According to HSE06 hybrid DFT, Tl4CrBr7 [No. 12] has a calculated bandgap of 0.15 eV.

According to HSE06 hybrid DFT, LuRuO4 [P21/c] has a calculated bandgap of 1.90 eV.

At the HSE06 hybrid DFT level, Na3ScU2N6 [No. 12] shows a calculated bandgap of 2.62 eV.

At the HSE06 hybrid DFT level, Na2N2O3·H2O [No. 57] shows a calculated bandgap of 4.44 eV.

At the HSE06 hybrid DFT level, cubic Cu3B7O13Cl shows a calculated bandgap of 3.55 eV.

According to HSE06 hybrid DFT, C12H18Cl3NO2Si2Ti [P-1] has a calculated bandgap of 3.00 eV.

According to HSE06 hybrid DFT, NiFeGaO4 [No. 74] has a calculated bandgap of 3.05 eV.

According to HSE06 hybrid DFT, AcNbON2 [No. 99] has a calculated bandgap of 0.69 eV.

At the HSE06 hybrid DFT level, La2ScSb3 [No. 12] shows a calculated bandgap of 0.00 eV.

According to r2SCAN meta-GGA, SrIr4In8 [No. 139] has a calculated bandgap of 0.00 eV.

At the r2SCAN meta-GGA level, PdAu2Ga8 [No. 12] shows a calculated bandgap of 0.00 eV.

According to r2SCAN meta-GGA, GdMn12 [No. 44] has a calculated bandgap of 0.00 eV.